DFT results

With rSCAN, we obtain for a neutral nitrogen vacancy defect (v<sub>N</sub>) (next to 3 Hf and 3 Zr) in rhombohedral Hf<sub>2</sub>N<sub>3</sub>Zr<sub>2</sub> [R3m] (28 atoms per supercell) (remark: doubtful) a mean density of states in a window of roughly ±0.4 eV centred on E<sub>F</sub> of 0.448 states/eV per atom.

With GGA-PBE, we obtain for carbon substituting for nitrogen (C<sub>N</sub>) in hexagonal zirconium mononitride [P6<sub>3</sub>/mmc] (1 out of 18) a mean density of states in a window of roughly ±0.4 eV centred on E<sub>F</sub> of 0.277 states/eV per atom.

With GGA-PBEsol, we obtain for Mn substituting for Fe in LiFeP [P4/nmm] (1 in 8) a mean density of states in a window of roughly ±0.4 eV centred on E<sub>F</sub> of 0.521 states/eV per atom, a spin polarisation near the Fermi level of -10.39 %, a total spin magnetic moment of the cell of 1.397 μB and a maximum local spin moment of 1.294 μB.

With GGA-PBE, we obtain for trigonal Al<sub>3</sub>GaN<sub>3</sub>P [P3m1] a mean density of states in a window of roughly ±0.4 eV centred on E<sub>F</sub> of 0.070 states/eV per atom.

With GGA-PBEsol, we obtain for neutral nitrogen in an interstitial position (N<sub>i</sub>) in monoclinic Al<sub>3</sub>NiPt [Cm] ((11-20)-oriented, in-plane biaxial strain of -0.5%, supercell size 30 atoms) a mean density of states in a window of roughly ±0.4 eV centred on E<sub>F</sub> of 0.252 states/eV per atom.

Calculations on aluminum substituting for tin (Al<sub>Sn</sub>) in orthorhombic HgMn<sub>2</sub>Sn [Pmmm] (1 out of 8) with GGA-PBE yield a mean density of states in a window of roughly ±0.4 eV centred on E<sub>F</sub> of 0.663 states/eV per atom, a total spin magnetic moment of the cell of 0.000 μB and a maximum local spin moment of 3.485 μB.

Calculations on neutral hydrogen in an interstitial position (H<sub>i</sub>) in α-tungsten (32 atoms per supercell) with GGA-PBE yield a mean density of states in a window of roughly ±0.4 eV centred on E<sub>F</sub> of 0.464 states/eV per atom.

Calculations on nitrogen substituting for oxygen (N<sub>O</sub>) (4-fold site) in tetragonal HfO<sub>6</sub>RuSr<sub>2</sub> [I4/m] (16.7% N doping) with GGA-PBE yield a mean density of states in a window of roughly ±0.4 eV centred on E<sub>F</sub> of 0.378 states/eV per atom, a spin polarisation near the Fermi level of 18.18 %, a total spin magnetic moment of the cell of 1.703 μB and a maximum local spin moment of 0.920 μB.

With GGA-PBEsol, we obtain for a neutral Ga interstitial in Ga2AsBi [R3m] (28-atom cell) a mean density of states in a window of roughly ±0.4 eV centred on E<sub>F</sub> of 0.133 states/eV per atom.

With GGA-PBEsol, we obtain for antimony substituting for tin (Sb<sub>Sn</sub>) in CSnTi<sub>2</sub> MAX phase (+1.6% biaxial strain in the (0001) plane (indexed on the ordered cell), 1 in 8) a mean density of states in a window of roughly ±0.4 eV centred on E<sub>F</sub> of 0.509 states/eV per atom.

With LDA (VWN), we obtain for Pd substituting for Pt in RuPt [P4/mmm] (under -1.6% of biaxial strain in the (001) plane, 6.25% Pd) a mean density of states in a window of roughly ±0.4 eV centred on E<sub>F</sub> of 1.297 states/eV per atom.

Calculations on substitutional platinum (Pt<sub>Pd</sub>) in cubic palladium [Fm-3m] (1 out of 27) with GGA-PBE (remark: doubtful) yield a mean density of states in a window of roughly ±0.4 eV centred on E<sub>F</sub> of 1.641 states/eV per atom.

With rVV10, we obtain for a neutral Se vacancy in PdSe2 [Pbca] (24-atom cell) a mean density of states in a window of roughly ±0.4 eV centred on E<sub>F</sub> of 0.621 states/eV per atom.

With LDA, we obtain for gallium substituting for aluminum (Ga<sub>Al</sub>) (site 1 of 3) in rhombohedral Al<sub>6</sub>Co [R-3m] (1 out of 24) a mean density of states in a window of roughly ±0.4 eV centred on E<sub>F</sub> of 0.505 states/eV per atom, a spin polarisation near the Fermi level of -6.94 % and a maximum local spin moment of 0.368 μB.

With GGA-PBEsol, we obtain for a neutral titanium antisite on the zirconium site (Ti<sub>Zr</sub>) in rhombohedral ordered Zr<sub>0.5</sub>Ti<sub>0.5</sub>N [R-3m] (32 atoms per supercell) a mean density of states in a window of roughly ±0.4 eV centred on E<sub>F</sub> of 0.378 states/eV per atom.

With r²SCAN, we obtain for hexagonal CrNb<sub>3</sub>S<sub>6</sub> [P6<sub>3</sub>22] a mean density of states in a window of roughly ±0.4 eV centred on E<sub>F</sub> of 0.155 states/eV per atom, a spin polarisation near the Fermi level of 77.06 % and a maximum local spin moment of 2.663 μB.